[LDA] rhombohedral GaAl5Sb6 [R3], Cd replacing Ga (Cd_Ga), 1/4 substitution (remark: doubtful): substitution energy E_sub = 0.7 eV
[PBEsol] orthorhombic TiPdSi [Pnma], As replacing Si (As_Si), 1/16 substitution: substitution energy E_sub = 0.2 eV